Computed values

hybrid DFT (HSE06) run on rhombohedral zinc tin diarsenide (R3m) finished: near-Fermi-level density of states (DOS, window half-width ≈ 0.2 eV) = 0.014 states/eV per atom, E − E(I-42d) = 43.22 meV atom⁻¹
DFT (LDA) run on cubic ordered WGe0.5Si0.5 (Fm-3m) finished: near-Fermi-level density of states (DOS, window half-width ≈ 0.2 eV) = 1.066 states/eV per atom, average Fermi velocity = 4.344 10⁵ m/s
DFT (LDA) run on Hf2PtNi (Amm2) finished: near-Fermi-level density of states (DOS, window half-width ≈ 0.2 eV) = 0.572 states/eV per atom, average Fermi velocity = 3.717 10⁵ m/s
DFT (LDA) run on tetragonal KAg2SbSe4 (I-42m), -1% biaxial strain in the (100) plane finished: near-Fermi-level density of states (DOS, window half-width ≈ 0.2 eV) = 0.027 states/eV per atom
rVV10 run on monoclinic TiSn2Se6 (C2/m) finished: near-Fermi-level density of states (DOS, window half-width ≈ 0.2 eV) = 0.365 states/eV per atom, arithmetic mean of the Voigt and Reuss shear moduli = 15.53 GPa, modulus of elasticity (Hill average) = 40.80 GPa, ν (Hill average) = 0.314
DFT (r2SCAN) run on trigonal NiTeSe (P3m1), on the lattice of PdTeSe finished: near-Fermi-level density of states (DOS, window half-width ≈ 0.2 eV) = 0.494 states/eV per atom, average Fermi velocity = 4.669 10⁵ m/s, directionally averaged bare plasma frequency = 3.911 eV, ab-plane unscreened plasma frequency = 4.043 eV, unscreened plasma frequency along c = 3.631 eV, (ρλ)_avg over directions = 18.10 10⁻¹⁶ Ω m²
r²SCAN-L run on tetragonal MgCu (P4/mmm), on the lattice of MgNi finished: near-Fermi-level density of states (DOS, window half-width ≈ 0.2 eV) = 0.277 states/eV per atom, average Fermi velocity = 11.63 10⁵ m/s
DFT (r2SCAN) run on orthorhombic ScAlSn (Cmcm) finished: near-Fermi-level density of states (DOS, window half-width ≈ 0.2 eV) = 0.379 states/eV per atom, directionally averaged bare plasma frequency = 4.046 eV, (ρλ)_avg over directions = 19.11 10⁻¹⁶ Ω m²
hybrid DFT (HSE06) run on L12 PdCu3, at 1.5 GPa finished: near-Fermi-level density of states (DOS, window half-width ≈ 0.2 eV) = 0.279 states/eV per atom, average Fermi velocity = 9.264 10⁵ m/s
SOGGA run on Ta4C (I41/amd), on the lattice of V4C finished: near-Fermi-level density of states (DOS, window half-width ≈ 0.2 eV) = 0.596 states/eV per atom
DFT (LDA) run on hexagonal Al2NiSi (P63/mmc) finished: near-Fermi-level density of states (DOS, window half-width ≈ 0.2 eV) = 0.468 states/eV per atom
r²SCAN+rVV10 run on SnTe (Pnma), at 3 GPa finished: near-Fermi-level density of states (DOS, window half-width ≈ 0.2 eV) = 0.038 states/eV per atom
PBEsol+D3 run on trigonal In3Bi2 (P-3m1), on the lattice of In3Sb2 finished: near-Fermi-level density of states (DOS, window half-width ≈ 0.2 eV) = 0.397 states/eV per atom
DFT (LDA) run on NbCu3 (P4/mmm) finished: near-Fermi-level density of states (DOS, window half-width ≈ 0.2 eV) = 0.493 states/eV per atom, average Fermi velocity = 5.594 10⁵ m/s
optB88-vdW run on orthorhombic ordered W0.75Mo0.25 (Ama2) (remark: doubtful) finished: near-Fermi-level density of states (DOS, window half-width ≈ 0.2 eV) = 0.380 states/eV per atom
r²SCAN+SOC run on monoclinic Al2Rh (C2/m) finished: near-Fermi-level density of states (DOS, window half-width ≈ 0.2 eV) = 0.422 states/eV per atom